{"formula": "Fm-3m LaSe(100)/I-4 BPO4(100)", "xc": "r2SCAN+rVV10", "minimum interfacial distance [Å]": 2.36, "dipole-induced potential shift at the interface [eV]": -2.55}
{"formula": "Fdd2 PdF4(100)/P3221 SiO2(10-10)", "xc": "r2SCAN+rVV10", "minimum interfacial distance [Å]": 1.56}
{"formula": "P4/nmm HfSiS(001)/Cmcm CaPtO3(110)", "xc": "r2SCAN+rVV10", "minimum interfacial distance [Å]": 1.94, "dipole-induced potential shift at the interface [eV]": -0.478}
{"formula": "P63/mmc Be(10-10)/P-4m2 Si3Ge(112) [diamond structure (110)], fit 3", "xc": "r2SCAN+rVV10", "minimum interfacial distance [Å]": 2.18, "dipole-induced potential shift at the interface [eV]": -0.407}
{"formula": "I4/mmm WSi2(101)/Cmme Pb2OClF(001), fit 4", "xc": "r2SCAN+rVV10", "minimum interfacial distance [Å]": 1.68, "dipole-induced potential shift at the interface [eV]": 0.620}
{"formula": "Im-3m Mo(110) on R-3m Bi2Se3(0001)", "xc": "r2SCAN+rVV10", "minimum interfacial distance [Å]": 2.47, "dipole-induced potential shift at the interface [eV]": -0.288}
{"formula": "C2 Ni5Ge3(100)/P63/mmc InSe(0001)", "xc": "r2SCAN+rVV10", "minimum interfacial distance [Å]": 2.24, "dipole-induced potential shift at the interface [eV]": -0.179}
{"formula": "P4/mmm Sr2Nb5O9(001)/Pbcn AlTaO4(010)", "xc": "r2SCAN+rVV10", "minimum interfacial distance [Å]": 1.81, "dipole-induced potential shift at the interface [eV]": -1.14}
{"formula": "Fm-3m Au(111) on R-3m AgScO2(0001), fit 2", "xc": "r2SCAN+rVV10", "minimum interfacial distance [Å]": 2.73, "dipole-induced potential shift at the interface [eV]": 1.51}
{"formula": "Cmcm ZrSi2(001)/C2/c Ta2O5(100)", "xc": "r2SCAN+rVV10", "minimum interfacial distance [Å]": 1.75, "dipole-induced potential shift at the interface [eV]": -0.231}
{"formula": "P42/mnm Ti2N(210) on P41212 MgAs4(100)", "xc": "r2SCAN+rVV10", "minimum interfacial distance [Å]": 2.44, "dipole-induced potential shift at the interface [eV]": -0.0973}
{"formula": "Pm-3n Nb3Ge(110) on P-4m2 AlInAs2(100) [zincblende (110)]", "xc": "r2SCAN+rVV10", "minimum interfacial distance [Å]": 2.57, "dipole-induced potential shift at the interface [eV]": -1.13}
{"formula": "I4/mmm TaNi2(110)/I41/a SrZnF4(001)", "xc": "r2SCAN+rVV10", "minimum interfacial distance [Å]": 1.98, "dipole-induced potential shift at the interface [eV]": 0.576}
{"formula": "P3121 IrGe4(10-11)/Fm-3m SrSe(100)", "xc": "r2SCAN+rVV10", "minimum interfacial distance [Å]": 2.78, "dipole-induced potential shift at the interface [eV]": 1.32}
{"formula": "Fm-3m VN(100)/Pnnm FeP2(101)", "xc": "r2SCAN+rVV10", "minimum interfacial distance [Å]": 2.08, "dipole-induced potential shift at the interface [eV]": -1.30}
{"formula": "Fm-3m Al(111)/P-3m1 SnS2(0001)", "xc": "r2SCAN+rVV10", "minimum interfacial distance [Å]": 2.17, "dipole-induced potential shift at the interface [eV]": -2.09}
{"formula": "I4/mmm Pt2Si(112)/I-42d ZnGeAs2(110)", "xc": "r2SCAN+rVV10", "minimum interfacial distance [Å]": 2.45, "dipole-induced potential shift at the interface [eV]": 0.752}
{"formula": "Im-3m Ta(111) on Fm-3m HfO2(111)", "xc": "r2SCAN+rVV10", "minimum interfacial distance [Å]": 1.98, "dipole-induced potential shift at the interface [eV]": -0.190}
{"formula": "P4/mbm Mo3B2(201)/P42/nmc HfO2(100)", "xc": "r2SCAN+rVV10", "minimum interfacial distance [Å]": 2.09, "dipole-induced potential shift at the interface [eV]": 2.06}
{"formula": "Fm-3m Pd(100)/I4/mmm BaO2(001)", "xc": "r2SCAN+rVV10", "minimum interfacial distance [Å]": 2.37, "dipole-induced potential shift at the interface [eV]": 1.60}
{"formula": "R-3c Zr3O(0001) on R-3m GeSb2Te4(0001)", "xc": "r2SCAN+rVV10", "minimum interfacial distance [Å]": 2.76, "dipole-induced potential shift at the interface [eV]": 0.0718}
{"formula": "P4/mmm FePt(001)/I-42d CuInTe2(001)", "xc": "r2SCAN+rVV10", "minimum interfacial distance [Å]": 2.59, "dipole-induced potential shift at the interface [eV]": -0.899}
{"formula": "I4/mcm W5Si3(100)/I-42d SiO2(001)", "xc": "r2SCAN+rVV10", "minimum interfacial distance [Å]": 2.16, "dipole-induced potential shift at the interface [eV]": 0.145}
{"formula": "P6/mmm ThNi2(0001)/P42/nmc HfO2(101)", "xc": "r2SCAN+rVV10", "minimum interfacial distance [Å]": 1.91, "dipole-induced potential shift at the interface [eV]": 0.349}
{"formula": "Pm-3m CuAu3(100)/P4mm BaTiO3(100), fit 3", "xc": "r2SCAN+rVV10", "minimum interfacial distance [Å]": 2.07, "dipole-induced potential shift at the interface [eV]": 0.667}
{"formula": "Fm-3m Ag(100)/P4/nmm SrHBr(001)", "xc": "r2SCAN+rVV10", "minimum interfacial distance [Å]": 3.16, "dipole-induced potential shift at the interface [eV]": 0.452}
{"formula": "Fm-3m AcH2(111)/P-3m1 HfSe2(0001)", "xc": "r2SCAN+rVV10", "minimum interfacial distance [Å]": 3.01, "dipole-induced potential shift at the interface [eV]": -2.78}
{"formula": "Pnnm Pd2B(010)/Cmce Ba5Sb4(100)", "xc": "r2SCAN+rVV10", "minimum interfacial distance [Å]": 2.62, "dipole-induced potential shift at the interface [eV]": 0.488}
{"formula": "Pm-3m TmIn3(111)/P-3m1 HfSe2(0001)", "xc": "r2SCAN+rVV10", "minimum interfacial distance [Å]": 3.02, "dipole-induced potential shift at the interface [eV]": -0.927}
{"formula": "P63/mmc AuSn(0001)/Fdd2 Au2O3(010), fit 2", "xc": "r2SCAN+rVV10", "minimum interfacial distance [Å]": 2.08, "dipole-induced potential shift at the interface [eV]": -1.92}
{"formula": "Fm-3m Pt(111)/Pna21 BeSiN2(100)", "xc": "r2SCAN+rVV10", "minimum interfacial distance [Å]": 2.08, "dipole-induced potential shift at the interface [eV]": 0.730}
{"formula": "Fm-3m TiN(100)/Cmc21 K2Se3(010)", "xc": "r2SCAN+rVV10", "minimum interfacial distance [Å]": 2.64, "dipole-induced potential shift at the interface [eV]": -1.19}